Simulation summary

Q: What does ωB97X-D3(BJ) give for an intermediate in the gas-phase exchange of ligands between BBr₃ and Al(CH₃)₂Cl to give BBr₂Cl and Al(CH₃)₂Br (on the singlet surface, new bonds made with the old ones still present)?
A: The Al-Br distance (bond that the reaction forms) is 2.46 Å and the Al-Br Mayer bond order (bond that the reaction forms) is 0.60.

Q: What does ωB97X-D3(BJ) give for the transition state of the gas-phase ligand exchange BBr3 + Al(C2H5)3 → BBr2CH2CH3 + Al(C2H5)2Br (singlet path)?
A: The Al-Br distance (forming bond) is 2.64 Å and the Al-Br Mayer bond order (forming bond) is 0.33.